Q: What does LAK on r²SCAN geometries give for an O atom (neighbours Ga at 1.82 Å (which has 4 O), Ga at 1.86 Å (4 O), In at 2.23 Å (6 O); 2.54 Å from the defect) at an O vacancy holding one H (charge +1; as H on metal; the missing O was bonded to 1 In, 1 Ga and 2 Zn; nearest metals Ga at 2.0 Å, Zn at 2.2 Å, Zn at 2.4 Å, In at 3.0 Å and Ga at 3.1 Å) in InGaZnO₄ in the amorphous state (remark: such values missed their lab check; a learned potential made the glass)?
A: The electric quadrupole coupling constant C_Q of the O-17 nucleus is 4.91 MHz and the EFG asymmetry parameter η is 0.56.

Task: estimate the RPBE//rev-vdW-DF2 result for the reaction Mo(acac)* → Mo(CH3C(O)CC(CH3)O)* + H* on Mo(110) (acac: acetylacetonate) (remark: this method puts whole depositions too far uphill).
Answer: reaction energy E_rxn, non-interacting separate adsorbates -0.41 eV

Q: What does r²SCAN+rVV10 give for Ca-doped layered hexagonal ZnO (33.3% of cation sites, layers held flat) (zero stress, one Zn₃₂Ca₁₆O₄₈ special quasirandom structure (SQS)) (remark: not checked against measurements)?
A: The lattice constant a is 3.579 angstrom and the c is 4.589 angstrom.

Task: estimate the B2GP-PLYP-D3(BJ)//ωB97X-D3(BJ) result for the ionizing electron–C₆F₁₂O collision producing CF₃CFC(O)CF₂CF₃ + CF₃⁺ + 2e in the gas phase (parent molecule: perfluoro(2-methyl-3-pentanone)) (remark: this method's mean absolute error is over its lab check's limit).
Answer: E_th (thermochemical, 0 K) 12.41 eV

Task: estimate the rev-vdW-DF2 result for an adlayer of NH2 on Ni-terminated δ-Ni2Si(100) (axes b < a < c) (1.05 nm² cell) (remark: not checked against measurements; the surface itself rearranges).
Answer: average formation energy per adsorbed species at 11.5 per square nanometre, relative to NH₃ and H₂ in the gas phase -0.11 eV and average formation energy per adsorbed species at 14.3 per square nanometre, relative to NH₃ and H₂ in the gas phase 0.17 eV

Task: estimate the transition-state theory on HSE06-D3(BJ)//r²SCAN+rVV10 result for the ligand transfer O* + BF3 → O-BF2* + F*, which hands F to a top Hf atom (originally bonded to 6 O) on bare (1̄11) surface of monoclinic HfO₂ (A = 1.31 nm² per surface cell) (remark: not checked against measurements; a higher saddle may lie on the way; the saddle covers only a later part of the step).
Answer: log10 of the rate coefficient in s⁻¹ for crossing the activation barrier from the adsorbed state, 150 °C 8.2, log10 of the rate coefficient in s⁻¹ for crossing the activation barrier from the adsorbed state, 250 °C 9.3 and log10 of the rate coefficient in s⁻¹ for crossing the activation barrier from the adsorbed state, 350 °C 9.9

Q: What does transition-state theory on rev-vdW-DF2//r²SCAN+rVV10 give for the reaction O-H* + HfI4 → O-HfI3* + HI at a full inhibitor layer of trimethoxy(propyl)silane (bound by Si(nPr)(OMe)3 + H* → SiC5H13O2* + CH4O; 2.8 per nm²), less one molecule per cell, on a-SiO₂ (4.1 OH/nm²) (1.45 nm² supercell, gas pressure 10 Pa) (remark: not checked against measurements; one patch of a glass that a learned potential made; the slab has a lower form; with estimated vibrations)?
A: The Arrhenius activation energy of the surface reaction starting from the adsorbed state at 250 °C is 0.64 eV, the log k (base 10, k in s⁻¹) for the surface reaction from the adsorbed state at 250 °C is 7.0, the log k_b (base 10, backward reaction, s⁻¹) at 250 °C is 8.9 and the base-10 logarithm of the reactive sticking coefficient, 250 °C is -0.4.

Task: estimate the rev-vdW-DF2//r²SCAN+rVV10 result for the etch step *TiF + *O + HF(g) + HF(g) → *TiF-F + *O-H + HF(g) (HF splitting its H-F bond over TiF and O, with a second HF as the proton's relay) on fluorinated (110) facet of rutile-phase TiO₂ bearing 5.2 terminally bonded and 5.2 bridge-bonded fluorine atoms per nm² (A = 1.15 nm² per surface cell) (remark: not checked against measurements; a better way to the gas may need less; sensitive to the slab's thickness; the surface is metastable, as it has a lower form).
Answer: overall barrier including desorption (largest rise from any state to a later one) 1.28 eV

Q: What does r²SCAN+rVV10 give for polar orthorhombic (Pca21) Hf0.75Zr0.25O2 with La on 12.5% of the cation sites and compensating vacancies on 3.12% of the O sites (stress-free, one quasi-random Hf21Zr7La4O62 cell)?
A: The average Born effective charge of La is 4.26 e, the average Born effective charge of Hf is 5.18 e, the average Born effective charge of Zr is 5.26 e and the average Born effective charge of O is -2.62 e.

Q: What does r²SCAN on HSE06 geometries give for the (Au_Si–Hᵢ) defect complex in diamond cubic elemental silicon (charge -1, spin 1/2, about C1 symmetry, nucleus: H with 1 Au at 1.62 Å, part of the defect, 2.62 Å from the atom with the most spin)?
A: The A_iso(¹H) is -9.30 MHz, the electron–nuclear dipolar coupling A_dip of ¹H (A∥ = A_iso + 2A_dip) is -1.60 MHz and the ∫(ρ↑ − ρ↓) dV over the atom's Voronoi cell is 0.018 electrons.

Task: estimate the DD-RSH-CAM result for Re_Si in beta-trisilicon tetranitride (remark: a further charge may be stable; the carriers may be the host's own; a charge may not be stable).
Answer: lower limit of the stable charge states -5 e

Q: What does PBEsol ΔSCF on r²SCAN+rVV10 geometries give for a surface Cu atom (bonded to 9 Cu, and to C of the adsorbate; level with the adsorbate-free surface's top heavy atom; one of 3 alike) beside reacted (3-dimethylaminopropyl)dimethylindium (split into C6H15InN (on Cu) and CH3 (on Cu)) on bare Cu(111) (coverage 1.14 per nm²) (remark: its lab check passed, but had no case like this; other products may be lower)?
A: The Cu 2p3/2 core-level binding energy (CLBE, Fermi-level reference, aligned to one measured peak) is 932.66 eV and the Cu 2p3/2 chemical shift referenced to the substrate's own Cu 2p3/2 line is -0.15 eV.

Q: What does HSE06 give for a Si atom (bonded to 4 O at 1.59 to 1.64 Å; 0.3 Å into the amorphous InGaZnO4 from the interface) in a stack of amorphous SiO2 on amorphous InGaZnO4 (remark: one small model of the interface)?
A: The ground-state IAO charge of Si is 1.70 e.

Q: What does r²SCAN+rVV10//rev-vdW-DF2 give for the reaction cyclo[CH2CH2CH2CHCH]* → cyclo[CH2CH2CHCHCH]* + H* on Ru(10-15) (remark: not checked against measurements)?
A: The reaction energy E_rxn, non-interacting separate adsorbates is -0.50 eV.

Task: estimate the r2SCAN result for a Ga atom (bonded to 5 O; 3.55 Å from the defect) at an O vacancy (charge 0; the missing O was bonded to 3 Ga; nearest metals Ga at 1.6 Å, Ga at 1.6 Å, Ga at 1.9 Å, Ga at 3.4 Å and Ga at 3.5 Å) in Ga₂O₃ in the amorphous state (remark: such values missed their lab check; a learned potential made the glass).
Answer: ⁷¹Ga NMR quadrupolar coupling parameter C_Q 16.7 MHz and EFG asymmetry parameter η 0.19

Task: estimate the TASK on r²SCAN geometries result for R3m InGaZnO₄ with 11.1% of the In atoms replaced by Hf (1.4×10²¹ cm⁻³) (crystalline, Ga and Zn in distinct layers, ordered neutral dopants, lattice constants fixed at pristine r2SCAN values, dopant site symmetry m, SOC neglected) (remark: not checked against measurements; another form is close in energy, and other methods may prefer it).
Answer: Fermi energy measured from the bottom of the conduction band for rigid filling of the undoped host bands with as many electrons 1.249 eV and Fermi-level density of states N(E_F) for the same number of electrons in rigid host bands 2.1e+21 per eV per cm³

Task: estimate the r²SCAN on r²SCAN+rVV10 geometries result for a Ti atom (in Cl2Ti; bonded to 2 Cl, and to 3 O of the surface) of the adsorbed product of the step O-H* + O-TiCl3* → (O)2TiCl2* + HCl (earlier: TiCl4 binds at O-H and loses Cl as HCl) on (0001)-oriented α-Al₂O₃ with its surface hydroxylated to 15.3 bridging OH per nm² (surface coverage 0.73 nm⁻²) (remark: the product may have lower forms).
Answer: atoms-in-molecules (AIM) charge on Ti in the ground state 2.16 e

Q: What does PBEsol + Landauer transport give for interstitial H at the Σ5 (210)[001] symmetric tilt grain boundary in CsCl-type RuAl (0.84 solute atoms per nm²) (remark: the same calculation in r2SCAN missed its lab check on pure metals' clean boundaries; may not be converged)?
A: The increase in resistance-area product over the clean boundary is 0.11 fΩ m², the RA is 1.81 fΩ m², the average probability of electron reflection is 70.7 % and the G/A (Landauer) is 0.3910 ×10¹⁵ S/m².

Task: estimate the r²SCAN+rVV10//rev-vdW-DF2 result for the decomposition of HfHN* into HfH* and N* over Hf/N-terminated HfN(100) (remark: the same calculation in rev-vdW-DF2 missed its lab check; the program warned about an electronic state; the saddle has no imaginary mode on a rigid slab).
Answer: reaction barrier measured from the adsorbed reactant 2.92 eV

Task: estimate the optB88-vdW//rev-vdW-DF2 result for Ti3P [P42/n] (remark: not checked against measurements).
Answer: formation enthalpy at 298 K including harmonic vibrational contributions, with solid Ti and black phosphorus as reference states -0.857 eV atom⁻¹

Q: What does r2SCAN give for an In atom (bonded to 4 O; to 5 O without the defect; 2.28 Å from the defect) at an O vacancy (charge 0; the missing O was bonded to 2 In and 1 Zn; nearest metals Zn at 1.6 Å, In at 1.9 Å, In at 2.3 Å, Zn at 2.7 Å and Zn at 3.1 Å) in amorphous In-Zn mixed oxide with a molar In-to-Zn ratio of 1:3 (remark: such values missed their lab check, which had only other elements; a learned potential made the glass; it may ionize in a larger cell)?
A: The ¹¹⁵In quadrupole coupling C_Q (eQV_zz/h) is 321 MHz and the EFG asymmetry parameter η is 0.72.

Task: estimate the RPBE result for Au3 cluster on Al(111) (no reaction with the surface) (remark: the same calculation in r2SCAN+rVV10 missed its lab check).
Answer: energy of the heaped or upright form less the flat-lying form 0.77 eV

Q: What does r²SCAN with HSE06 band edges + a hydrogenic model with r²SCAN's band mass give for Hf_Cd in zinc blende cadmium(II) sulfide [No. 216] (under the most favourable growth conditions for the dopant, Δμ_Hf = -2.18 eV and Δμ_Cd = 0 eV relative to the elemental phases) (remark: not checked against measurements)?
A: The defect formation energy ΔH_D,q (q = +1, E_F = E_V) is -0.18 eV and the defect formation energy ΔH_D,q (q = 0, E_F = E_V) is 1.90 eV.

Task: estimate the r2SCAN result for V_O defect in the interface region of Si₄O₅N₂ on Si(001) (4.7 Å inside amorphous Si₄O₅N₂ from interface 1, site with 2 bonds to Si, E_F set at E_V of Si, exchange with O₂ molecules) (remark: one site in one model; not checked against measurements).
Answer: ΔH_f (q = 0) 6.40 eV